amorphous In-Ga-Zn oxide (In:Ga:Zn = 3:1:1), O atom (bonded to 2 In, 1 Ga and 1 Zn at 1.88 to 2.28 Å) (the lower in coupling of 2 such), defect-free, quenched sample 2; LAK on r²SCAN geometries (remark: such values missed their lab check; a learned potential made the glass); quadrupole coupling C_Q of ¹⁷O -2.74 MHz
amorphous InGaZnO4, O atom (bonded to 3 In and 1 Zn; 2.73 Å from the defect) at an O vacancy holding two H (charge +2; as one H on metal and a hydroxyl; the missing O was bonded to 3 In; nearest metals In at 2.0 Å, In at 2.1 Å, In at 2.3 Å, Zn at 3.1 Å and In at 3.2 Å); DFT-r2SCAN (remark: such values missed their lab check; a learned potential made the glass); quadrupole coupling C_Q of ¹⁷O -2.15 MHz; field-gradient asymmetry η 0.83
amorphous InGaZnO_x (In/Ga/Zn molar ratio 1/3/2), O atom (bonded to 1 In and 3 Zn; 3.32 Å from the defect) at interstitial H (charge -1; as a hydroxyl; nearest metals Ga at 2.4 Å, Ga at 2.5 Å, Zn at 2.6 Å, Zn at 2.7 Å and In at 2.8 Å); DFT-r2SCAN (remark: such values missed their lab check; a learned potential made the glass; metals trap two of the electrons, and in HSE06 such forms are almost never as stable as charge +1); quadrupole coupling C_Q of ¹⁷O 2.88 MHz; field-gradient asymmetry η 0.53
amorphous InGaZnO_x (In/Ga/Zn molar ratio 5/1/6), O atom (bonded to 1 Ga and 2 Zn at 1.82 to 1.99 Å), undefected host, quenched structure no. 2; DFT-r2SCAN (remark: such values missed their lab check; a learned potential made the glass); quadrupole coupling C_Q of ¹⁷O -2.84 MHz; field-gradient asymmetry η 0.66
In-Zn-O in the amorphous phase (In:Zn at. ratio 1:3), O atom (bonded to 4 Zn at 1.96 to 2.00 Å), undefected host, quenched structure no. 4; DFT-r2SCAN (remark: such values missed their lab check; a learned potential made the glass); quadrupole coupling C_Q of ¹⁷O -3.68 MHz; field-gradient asymmetry η 0.15
amorphous InGaZnO_x (In/Ga/Zn molar ratio 4/2/3), O atom (bonded to 1 In, 1 Ga and 1 Zn; 2.67 Å from the defect) at interstitial H (charge -1; as H on metal; nearest metals Zn at 1.7 Å, Zn at 1.8 Å, In at 2.4 Å, In at 3.2 Å and Ga at 3.2 Å); LAK on r²SCAN geometries (remark: such values missed their lab check; a learned potential made the glass; usually not the lowest form at this charge; includes a lasting rearrangement of the glass); quadrupole coupling C_Q of ¹⁷O 4.48 MHz
amorphous InGaZnO_x (In/Ga/Zn molar ratio 3/1/2), O atom (bonded to 1 In and 3 Zn; 3.23 Å from the defect) at an O vacancy holding one H (charge -1; as H on metal; the missing O was bonded to 2 In and 2 Zn; nearest metals In at 1.3 Å, In at 1.7 Å, In at 2.8 Å, Zn at 3.8 Å and Ga at 3.8 Å); LAK on r²SCAN geometries (remark: such values missed their lab check; a learned potential made the glass; metals trap two of the electrons, and in HSE06 such forms are almost never as stable as charge +1); quadrupole coupling C_Q of ¹⁷O -2.46 MHz
amorphous InGaZnO_x (In/Ga/Zn molar ratio 1/2/1), O atom (bonded to 2 Ga and 1 Zn at 1.82 to 1.99 Å), undefected host, quenched structure no. 4; r²SCAN with semicore states (remark: such values missed their lab check; a learned potential made the glass); quadrupole coupling C_Q of ¹⁷O 4.69 MHz
amorphous InGaZnO_x (In/Ga/Zn molar ratio 5/1/3), O atom (bonded to 1 In, 1 Ga and 1 Zn; 3.18 Å from the defect) at interstitial H (charge +1; as a hydroxyl; nearest metals Zn at 2.3 Å, In at 2.6 Å, In at 2.7 Å, In at 2.7 Å and Zn at 3.0 Å); HSE06 on r²SCAN geometries (remark: such values missed their lab check; a learned potential made the glass); quadrupole coupling C_Q of ¹⁷O 5.78 MHz
In-Ga-O in the amorphous phase (In:Ga at. ratio 2:1), O atom (bonded to 4 In; 3.69 Å from the defect) at interstitial H (charge -1; as H on metal; nearest metals In at 1.9 Å, In at 2.0 Å, In at 2.4 Å, Ga at 2.7 Å and Ga at 3.2 Å); DFT-r2SCAN (remark: such values missed their lab check; a learned potential made the glass; usually not the lowest form at this charge); quadrupole coupling C_Q of ¹⁷O -2.43 MHz; field-gradient asymmetry η 0.55
amorphous In-Ga-Zn oxide (In:Ga:Zn = 2:1:1), O atom (bonded to 4 In at 2.15 to 2.27 Å), defect-free, quenched sample 3; HSE06 on r²SCAN geometries (remark: such values missed their lab check; a learned potential made the glass; the sign means little, as η is near 1); quadrupole coupling C_Q of ¹⁷O 1.80 MHz
Ga-Zn-O in the amorphous phase (Ga:Zn at. ratio 1:1), O atom (bonded to 2 Ga and 2 Zn; to 2 Ga and 1 Zn without the defect; 2.59 Å from the defect) at an O vacancy holding one H (charge +1; as H on metal; the missing O was bonded to 2 Ga and 1 Zn; nearest metals Zn at 1.9 Å, Ga at 2.1 Å, Ga at 2.2 Å, Ga at 3.2 Å and Zn at 3.2 Å); LAK on r²SCAN geometries (remark: such values missed their lab check; a learned potential made the glass); quadrupole coupling C_Q of ¹⁷O 2.17 MHz
amorphous InGaZnO_x (In/Ga/Zn molar ratio 2/1/3), O atom (bonded to 2 In and 2 Zn; 2.83 Å from the defect) at an O vacancy holding one H (charge -1; as H on metal; the missing O was bonded to 1 In, 1 Ga and 2 Zn; nearest metals In at 1.9 Å, Ga at 1.9 Å, Zn at 2.4 Å, Zn at 2.4 Å and Zn at 3.4 Å); HSE06 on r²SCAN geometries (remark: such values missed their lab check; a learned potential made the glass; it may ionize in a larger cell; metals trap two of the electrons, and in HSE06 such forms are almost never as stable as charge +1); quadrupole coupling C_Q of ¹⁷O 4.83 MHz
In-Zn-O in the amorphous phase (In:Zn at. ratio 1:1), O atom (bonded to 3 In and 1 Zn; 3.31 Å from the defect) at an O vacancy holding one H (charge +1; as H on metal; the missing O was bonded to 4 In; nearest metals In at 2.1 Å, In at 2.2 Å, In at 2.8 Å, Zn at 3.2 Å and In at 3.2 Å); HSE06 on r²SCAN geometries (remark: such values missed their lab check; a learned potential made the glass; includes a lasting rearrangement of the glass); quadrupole coupling C_Q of ¹⁷O 2.60 MHz
amorphous In-Ga-Zn oxide (In:Ga:Zn = 1:1:4), O atom (bonded to 1 In, 1 Ga and 1 Zn; 3.09 Å from the defect) at an O vacancy (charge 0; the missing O was bonded to 1 In, 1 Ga and 1 Zn; nearest metals In at 1.1 Å, Zn at 1.8 Å, Ga at 2.9 Å, Zn at 3.1 Å and Zn at 3.3 Å); LAK on r²SCAN geometries (remark: such values missed their lab check; a learned potential made the glass); quadrupole coupling C_Q of ¹⁷O 4.10 MHz
amorphous InGaZnO_x (In/Ga/Zn molar ratio 2/2/1), O atom (bonded to 2 In, 1 Ga and 1 Zn; 2.66 Å from the defect) at interstitial H (charge -1; as a hydroxyl; nearest metals Ga at 2.3 Å, Ga at 2.8 Å, In at 2.9 Å, Zn at 2.9 Å and In at 3.3 Å); LAK on r²SCAN geometries (remark: such values missed their lab check; a learned potential made the glass; metals trap two of the electrons, and in HSE06 such forms are almost never as stable as charge +1; includes a lasting rearrangement of the glass); quadrupole coupling C_Q of ¹⁷O 2.99 MHz